First-principles data

[r2SCAN+rVV10] NSnZr3 [Cmcm]: V/N = 18.2 Å³ per atom
[BEEF-vdW] NbS4Te2W2 [Cm]: theoretical electronic band gap = 0.00 eV
[hybrid DFT (HSE06)] AsNaS2(001) surface [C2/c], film 8.2 angstroms in thickness: ionization energy = 5.42 eV
[DFT-PBEsol] Ca2N3Nb(110) surface [C2/c], film 10.8 angstroms in thickness: electron affinity = 1.26 eV
[DFT-PBEsol] AlIn2Sc5 [I4/mmm] (remark: without LO-TO splitting): ω_max(Γ) = 245 cm^-1
[LDA+U] rhombohedral bismuth ferrite, Sc-on-Fe substitution, substitution level 1/8: M_tot per cell = 5.001 μB, largest local spin magnetic moment μ_spin = 4.159 μB
[DFT-PBEsol] Au2BaBiSb(100) surface [P4/nmm], film 9.9 angstroms in thickness: surface energy = 0.58 J/m²
[v2-sregTM] AsCoNi [Pnma]: near-Fermi-level density of states (DOS, window half-width ≈ 0.4 eV) = 0.625 states/eV per atom
[PET-MAD-S 1.6 (machine-learned potential)] N2TaY [Pnma]: lowest optical-branch frequency at the BZ center (negative for an imaginary mode) = 99.30 cm^-1
[DFT-PBEsol] Co5Si(110) surface [P4/mmm], film 3.6 angstroms in thickness: mean nearest-neighbour (NN) spacing = 2.278 Å, film thickness t from the outermost nuclear positions = 2.315 Å, minimum distance between any two atoms = 2.256 Å
[DFT-PBEsol] InS, Ga substituting for In in a sheet, 1 in 18: substitution energy E_sub = -0.17 eV
[r2SCAN+D3(BJ)] ordered Sn0.5Ge0.5O2(001) surface [C2/m], film 7.4 angstroms in thickness: ionization energy = 8.58 eV
[PET-MAD-S 1.6+D3(BJ) (machine-learned potential)] Li4Os4Pb3SnV4 [P-43m]: modulus of rigidity (Hill average) = 11.53 GPa, E_Hill = 33.80 GPa, maximum phonon frequency at Γ (simulation cell) = 408.7 cm^-1, ΔE_mix vs. F-43m LiVOsSn and F-43m LiVOsPb = -1.691 meV per atom, isotropic Poisson ratio (VRH) = 0.465, aggregate compressional wave velocity VP = 3.875 km s⁻¹
[PBEsol+D3] Ag2HgS2Se2Sn [C2], Au-on-Ag substitution, Au doping level: 12.5%: theoretical largest energy gap near the Fermi level = 0.202 eV, theoretical energy separation between the highest filled and lowest empty states = 0.202 eV
[PET-OMat-S (machine-learned potential)] AgAu2Ca3In3 [P-62m] (remark: without LO-TO splitting): ω_max(Γ) = 179 cm^-1
[hybrid DFT (HSE06)] NbTi(110) surface [I4/mmm], film 4.9 angstroms in thickness (remark: doubtful: it includes the strain energy of another functional's geometry): surface energy = 1.96 J/m²
[BEEF-vdW] In2LaPd3 [P6_3/mmc], Cd-on-In substitution, Cd doping level: 25%: near-Fermi-level density of states (DOS, window half-width ≈ 0.4 eV) = 0.535 states/eV per atom
[DFT-PBEsol] Co3Mn4Ni(100) surface [I4/mmm], film 10.0 angstroms in thickness: magnetization M = 2.02 μ_B/atom
[DFT (r2SCAN)] In2N6Sc3Y [C2], neutral Sc vacancy defect (site 2 of 3), 36-atom simulation cell: average outward breathing displacement of the defect's nearest neighbours = 0.171 Å, largest displacement of a host atom = 0.185 Å
[hybrid DFT (HSE06)] FeBi2SnO6 [P21/c], (010) surface, 9.0 Å film: electron affinity = 3.00 eV
[hybrid DFT (HSE06)] C40 chromium disilicide [P6_222], Sn-on-Cr substitution, substitution level 1/9: substitution energy E_sub = 7.36 eV
[r2SCAN+D4] AsNa2Tl(010) surface [P2_1/m], film 9.1 angstroms in thickness: ionization energy = 3.33 eV
[hybrid DFT (HSE06)] Cd2HgMg2S5(010) surface [Cm], film 8.2 angstroms in thickness: electron affinity = 3.78 eV
[DFT (r2SCAN)] Zr5Ge3 [Fmmm], Si substituting for Ge (9-fold site), 1 in 12: substitution energy E_sub = -0.12 eV
[DFT-PBEsol] D022 Pt3V, Cu-on-vanadium substitution, substitution level 1/8: substitution energy E_sub = 1.49 eV
[DFT-PBEsol] Mn2Fe3 [C2/m], (100) surface, 5.7 Å film (remark: doubtful): near-Fermi-level density of states (DOS, window half-width ≈ 0.2 eV) = 1.238 states/eV per atom
[SevenNet-l3i5 (machine-learned potential)] F6GaY(001) surface [Fm-3m], film 8.1 angstroms in thickness: surface energy = 0.60 J/m²
[DFT-PBEsol] Sr2MgTeO6 [C2/m], Bi substituting for Sr, 1 in 6: substitution energy E_sub = 5.95 eV
[hybrid DFT (HSE06)] MnPt2Se6 [C2/m], sheet, 1 layer: theoretical electronic band gap = 0.84 eV
[PBEsol+DMFT] Co5Rh4 [I4/mmm]: largest paramagnetic-state d-shell local moment at long times = 0.791 μB, instantaneous d-shell moment (maximum over sites) = 1.664 μB, ratio of the quasiparticle effective mass to the band mass = 1.959
[DFT (LDA)] BaPdAg2 [R-3m], (11-20) surface, 9.3 Å film: theoretical electronic band gap = 0.00 eV
[r2SCAN+SOC] A15 Nb3Pt [Pm-3n], Hf substituting for Nb, 1 in 24: near-Fermi-level density of states (DOS, window half-width ≈ 0.4 eV) = 0.995 states/eV per atom